{"compound": "Zn/Mo co-doped tetragonal ZrO2 (P42/nmc) with 3.12% Zn and 3.12% Mo on the cation sites", "system": "stress-free, one quasi-random Zr30ZnMoO64 cell", "method": "r2SCAN+rVV10", "mean bond length of Zn [Å]": 2.064}